Simulation summary

Crystal; Space group; System; Functional; Remark; Mean Fermi velocity [×10⁵ m/s]
CsCl-type YAl; -; DFT-r2SCAN optimised crystal structure; r2SCAN + SOC; -; 6.64
LaNi2Si2; No. 139; DFT-r2SCAN optimised crystal structure; DFT (r2SCAN); -; 5.05
NaCl-type ZrAs; -; DFT-r2SCAN optimised crystal structure; hybrid DFT (HSE06); the lattice has imaginary phonons at 295 K in one or more functionals; 9.03
NbNiGe; Pnma; r2SCAN structure, axes b < a < c; DFT (r2SCAN); -; 2.76
SrCd2Ga2; No. 139; DFT-r2SCAN optimised crystal structure; hybrid DFT (HSE06); -; 10.6
BaRu4Sb12; Im-3; r2SCAN structure; r2SCAN + SOC; -; 2.80
NiAs-type LaI; -; DFT-r2SCAN optimised crystal structure; r2SCAN + SOC; "the structure isn't fully relaxed; without dispersion, so weakly bound layers or chains may lie too far apart"; 4.78
LuRh4B4; No. 137; DFT-r2SCAN optimised crystal structure; LAK; -; 4.05
Lu8Te; No. 189; DFT-r2SCAN optimised crystal structure; DFT-PBEsol; -; 2.99
BaRh3Pb6; No. 63; crystal structure from r2SCAN, cell edges c, a, b in order of increasing length; DFT-PBEsol; -; 4.83
LaPtSn; No. 189; DFT-r2SCAN optimised crystal structure; hybrid DFT (HSE06); -; 4.71
Zr5Rh2In4; No. 55; crystal structure from r2SCAN, cell edges c, a, b in order of increasing length; r2SCAN + SOC; -; 4.62